Simulation summary

## O–Si bond cleavage in adsorbed SiO, leaving O* and Si*, on tetragonal MoSi2(112) with Si termination
r2SCAN+rVV10//rev-vdW-DF2 results
remark: the same calculation in rev-vdW-DF2 missed its lab check; the surface itself rearranges
activation barrier from the adsorbed reactant: 0.98 eV

## amorphous form of GaF3, reaction Ga* + 3 F* + 2 HCl(g) → Ga vacancy + GaFCl2(g) + 2 HF(g) at a top Ga atom (originally bonded to 5 F), surface area of 1.39 nm² per cell
rev-vdW-DF2//r2SCAN+rVV10 results
remark: r2SCAN+rVV10 missed its lab check on which materials etch; one site of one small amorphous model
overall reaction energy per atom removed: 1.69 eV

## interstitial hydrogen in amorphous gallium zinc oxide (Ga:Zn = 1:1), no. of sampled sites that can trap electrons: 32, Fermi level position: CBM
HISS results
remark: a learned potential made the glass
share of sites whose stable charge is -1: 72 %
share of sites whose stable charge is +1: 28 %

## H-transfer step from adsorbed NHNH to the Ru(10-15) surface, NHNH* → NHN* + H*
harmonic transition-state theory on rev-vdW-DF2 results
remark: this method missed its lab check on barriers
log10 of the forward rate constant in s⁻¹ (200 °C): 4.9
log10 of the forward rate constant in s⁻¹ (300 °C): 6.4
log10 of the forward rate constant in s⁻¹ (400 °C): 7.5
log10 of the backward rate constant in s⁻¹ (300 °C, per site at unit coverages): 0.6
log10 of the reaction probability per collision from the gas (300 °C): 0.0

## SiBr3N(CH3)2* decomposition to SiBr2N(CH3)2* + Br* on the Si termination of C49-TiSi2(021) in the a < c < b cell setting
optB88-vdW//rev-vdW-DF2 results
remark: not checked against measurements
reaction energy (each species adsorbed separately): -1.13 eV

## amorphous In-Ga-Zn-O (In:Ga:Zn = 2:2:1), O atom (bonded to 2 In and 1 Ga at 1.85 to 2.17 Å), defect-free, melt-quenched sample 7
r2SCAN with semicore states results
remark: such values missed their lab check; a learned potential made the glass
quadrupole coupling C_Q of ¹⁷O: 4.32 MHz

## bare RuAl (110) substrate, surface Ru atom (bonded to 6 Al and 4 Ru, and to S of the adsorbate; 0.1 Å above the adsorbate-free surface's top heavy atom) beside reacted EtSH (split into C2H5S (on Ru) and H (on Ru)), at a coverage of 1.00/nm²
r2SCAN on r2SCAN+rVV10 geometries results
remark: other products may be lower
Bader charge of Ru (ground state): -1.48 e
Bader charge of Ru (with the core hole, counting its charge): -1.38 e

## the reaction Al(N(CH3)2)(C2H5)* → Al(C2H5)* + N(CH3)2* on Al-terminated γ-TiAl(110)
harmonic transition-state theory on rev-vdW-DF2 results
remark: this method missed its lab check on barriers
log10 of the forward rate constant in s⁻¹ (200 °C): 6.0
log10 of the forward rate constant in s⁻¹ (300 °C): 7.4
log10 of the forward rate constant in s⁻¹ (400 °C): 8.3
log10 of the backward rate constant in s⁻¹ (300 °C, per site at unit coverages): 8.6